DFT results

Q: What does r²SCAN give for carbon substituting for aluminum neighboring carbon substituting for aluminum in α-Al<sub>2</sub>O<sub>3</sub> [R-3c, no. 167] (charge +2, Ci symmetry, atom: one of the defect's two C, with 3 O as neighbours)?
A: The largest wavenumber from the one-atom partial Hessian (rest of the lattice frozen) is 1297 cm⁻¹, the Einstein-oscillator wavenumber ν̃_E for one atom vibrating along its second-stiffest axis in an otherwise rigid lattice is 1172 cm⁻¹ and the ν̃_E (softest axis, all other atoms fixed) is 733 cm⁻¹.

Task: estimate the r²SCAN result for substitutional carbon neighboring substitutional aluminum in Si (charge -1, C3v symmetry, atom: the defect's C, with 3 Si and 1 Al as neighbours).
Answer: largest wavenumber from the one-atom partial Hessian (rest of the lattice frozen) 585 cm⁻¹, Einstein-oscillator wavenumber ν̃_E for one atom vibrating along its second-stiffest axis in an otherwise rigid lattice 580 cm⁻¹ and ν̃_E (softest axis, all other atoms fixed) 543 cm⁻¹

Q: What does r²SCAN give for a native silicon interstitial in beta-Si<sub>3</sub>N<sub>4</sub> (charge +2, C1 symmetry, atom: the defect's Si, with 4 N as neighbours)?
A: The largest wavenumber from the one-atom partial Hessian (rest of the lattice frozen) is 312 cm⁻¹, the Einstein-oscillator wavenumber ν̃_E for one atom vibrating along its second-stiffest axis in an otherwise rigid lattice is 263 cm⁻¹ and the ν̃_E (softest axis, all other atoms fixed) is 141 cm⁻¹.

Q: What does r²SCAN give for boron at an interstitial site in low quartz (SiO<sub>2</sub>) (charge -1, C1 symmetry, atom: the defect's B, with 1 O and 2 Si as neighbours)?
A: The largest wavenumber from the one-atom partial Hessian (rest of the lattice frozen) is 1143 cm⁻¹, the Einstein-oscillator wavenumber ν̃_E for one atom vibrating along its second-stiffest axis in an otherwise rigid lattice is 836 cm⁻¹ and the ν̃_E (softest axis, all other atoms fixed) is 477 cm⁻¹.